First-principles data

Calculations on HgZn2S3 (Imm2) with DFT (PBEsol) yield a volume per atom of 21.0 A^3/atom.

With DFT (PBEsol), we obtain for Hf3ZrTi2N6 (P-6m2) a D(E) averaged from about 0.4 eV below to about 0.4 eV above EF of 0.284 states/eV per atom, a Hill-averaged shear modulus GH of 155.7 GPa, a polycrystalline Young's modulus (Hill) of 392.9 GPa, an elastic tensor component C11 of 529.5 GPa, an elastic tensor component C12 of 154.9 GPa and an elastic tensor component C13 of 131.2 GPa.

With evGW@r2SCAN, we obtain for Mg2Zn2S3O (Cm) a calculated band gap Eg of 3.54 eV.

Calculations on V2PdSi2 (Immm) with HSE03 yield a minimum optical phonon frequency ω_min at the Γ point (imaginary modes negative) of 128.7 1/cm.